| formula | symmetry | method | largest lasting magnetic moment of any d shell in the paramagnetic regime [μ_B] | largest instantaneous d-electron local moment [μ_B] | quasiparticle mass renormalization |
|---|---|---|---|---|---|
| Si3NbHf2N6 | P3m1 | PBEsol+DMFT | 0.125 | 1.619 | 1.054 |